| compound | symmetry | system | functional | remark | result |
|---|---|---|---|---|---|
| Sr2NiO3Cl | P4/nmm | (100) surface plane, 7.6 Å thick film | PBEsol | - | mean density of states in a window of roughly ±0.2 eV centred on EF 0.291 states/eV per atom; spin polarisation in the vicinity of the Fermi level 19.19 %; maximum atom-resolved spin moment 0.792 μB |
| La3BiSe2 | P-3m1 | (10-10) surface plane, 11.4 Å thick film | r2SCAN+D3(BJ)-ATM | - | mean density of states in a window of roughly ±0.2 eV centred on EF 0.581 states/eV per atom |
| VPd2Cu | - | (110) slab, about 8 Å thick, with gold in place of the outermost copper | HSE06 | - | mean density of states in a window of roughly ±0.2 eV centred on EF 0.443 states/eV per atom |
| NbRh5 | Cmmm | (100) surface plane, 7.7 Å thick film | LDA | - | mean density of states in a window of roughly ±0.2 eV centred on EF 1.363 states/eV per atom |
| VMo4Ge3 | I4/mcm | (101) surface plane, 8.7 Å thick film | HSE06 | - | mean density of states in a window of roughly ±0.2 eV centred on EF 0.492 states/eV per atom |
| CaRh2Ge2 | I4/mmm | (100) surface plane, 4.1 Å thick film | HSE06 | - | mean density of states in a window of roughly ±0.2 eV centred on EF 0.518 states/eV per atom |
| Mg3IrGa3Ge2 | P-62m | - | MGGAC | - | mean density of states in a window of roughly ±0.2 eV centred on EF 0.371 states/eV per atom |
| Hf2Ti2N3 | C2/m | (001) surface plane, 5.1 Å thick film | optB88-vdW | - | mean density of states in a window of roughly ±0.2 eV centred on EF 0.914 states/eV per atom |
| RuIr4 | I4/m | (110) surface plane, 17.1 Å thick film | SCAN+rVV10 | - | mean density of states in a window of roughly ±0.2 eV centred on EF 0.967 states/eV per atom |
| VPd7 | I4/mmm | - | r2SCAN | - | mean density of states in a window of roughly ±0.2 eV centred on EF 0.856 states/eV per atom |
| Co2Fe | I4/mcm | (101) surface plane, 8.6 Å thick film | PBEsol | - | mean density of states in a window of roughly ±0.2 eV centred on EF 1.113 states/eV per atom; spin polarisation in the vicinity of the Fermi level -63.75 %; maximum atom-resolved spin moment 2.843 μB |
| RhSb | Pnma | (001) surface, 6.3 Å film | HSEsol | - | mean density of states in a window of roughly ±0.2 eV centred on EF 0.270 states/eV per atom |
| MgSc3In | Cmcm | (001) surface plane, 4.6 Å thick film | PBEsol | - | mean density of states in a window of roughly ±0.2 eV centred on EF 1.564 states/eV per atom |
| CaNiCN | P4/nmm | (100) surface plane, 6.8 Å thick film | r2SCAN+rVV10 | doubtful: the average over energy may be far from the value at the Fermi level itself, and can even change the other way | mean density of states in a window of roughly ±0.2 eV centred on EF 0.412 states/eV per atom |
| HfTi2Al2 | - | (100) slab, ≈7-Å-thick layer, indices in the ordered crystal's lattice basis | HSE12s | - | mean density of states in a window of roughly ±0.2 eV centred on EF 0.730 states/eV per atom |
| SrPdNiSb2 | P4/nmm | - | r2SCAN | - | mean density of states in a window of roughly ±0.2 eV centred on EF 0.491 states/eV per atom |
| FePt2Ni8 | - | (100) film, about 12 Å thick (on the ordered crystal's own axes), with Co for the outermost Pt | PBEsol | - | mean density of states in a window of roughly ±0.2 eV centred on EF 1.189 states/eV per atom; spin polarisation in the vicinity of the Fermi level -64.92 %; maximum atom-resolved spin moment 2.778 μB |
| Sr2Cu6As5 | I4/mmm | (101) surface plane, 12.4 Å thick film | PBEsol | doubtful: the cells may differ in a second way, such as a distortion that only some of them made, so their differences needn't come from the stated change | mean density of states in a window of roughly ±0.2 eV centred on EF 0.335 states/eV per atom |
| TaW2MoP4 | P-6m2 | - | HSE06 | - | mean density of states in a window of roughly ±0.2 eV centred on EF 0.317 states/eV per atom |
| YIr2GaSi | P4/nmm | (100) surface plane, 8.1 Å thick film | r2SCAN | - | mean density of states in a window of roughly ±0.2 eV centred on EF 0.588 states/eV per atom |
| FeIr2Pd | R-3m | (11-20) surface plane, 8.1 Å thick film | PBEsol | - | mean density of states in a window of roughly ±0.2 eV centred on EF 1.215 states/eV per atom; spin polarisation in the vicinity of the Fermi level 2.88 %; maximum atom-resolved spin moment 2.829 μB |
| Ti5C4O | Immm | (001) surface plane, 7.6 Å thick film | HSE06 | - | mean density of states in a window of roughly ±0.2 eV centred on EF 0.161 states/eV per atom |
| CaScNi2Al4 | Amm2 | (010) surface plane, 8.0 Å thick film | HISS | - | mean density of states in a window of roughly ±0.2 eV centred on EF 0.464 states/eV per atom |
| Sc2PBi | R3m | (11-20) surface plane, 5.6 Å thick film | PBEsol | doubtful: this method may have relaxed the cell to another structure than the given one | mean density of states in a window of roughly ±0.2 eV centred on EF 0.835 states/eV per atom |
| RhCo | - | (110) slab, ~9 Å slab cut parallel to the {100} planes of the cubic parent structure | MS-B86bl | - | mean density of states in a window of roughly ±0.2 eV centred on EF 1.110 states/eV per atom; spin polarisation in the vicinity of the Fermi level -15.74 %; maximum atom-resolved spin moment 2.078 μB |
| CaLa2Cu3 | P4/mmm | - | LDA | - | mean density of states in a window of roughly ±0.2 eV centred on EF 0.902 states/eV per atom |
| RuNiCu2 | R3m | (11-20) surface plane, 7.7 Å thick film | SOGGA | - | mean density of states in a window of roughly ±0.2 eV centred on EF 1.171 states/eV per atom |
| Hf2S3 | C2/m | - | WC | - | mean density of states in a window of roughly ±0.2 eV centred on EF 0.408 states/eV per atom |
| LaSb (lanthanum antimonide) | - | (110) slab, about 15 Å thick, with yttrium in place of the outermost lanthanum | PBEsol+SOC | - | mean density of states in a window of roughly ±0.2 eV centred on EF 0.518 states/eV per atom |
| Zr3AlN | - | (110) film, about 10 Å thick, with Ga for the outermost Al | PBEsol | - | mean density of states in a window of roughly ±0.2 eV centred on EF 0.880 states/eV per atom |
| Y6GaSn2 | P-62m | (10-10) surface plane, 14.2 Å thick film | HSE06 | - | mean density of states in a window of roughly ±0.2 eV centred on EF 0.926 states/eV per atom |
| FeNb2S6 | C2/m | two-dimensional structure, 1-layer-thick film | SOGGA | - | mean density of states in a window of roughly ±0.2 eV centred on EF 0.366 states/eV per atom; spin polarisation in the vicinity of the Fermi level -54.85 %; maximum atom-resolved spin moment 2.223 μB |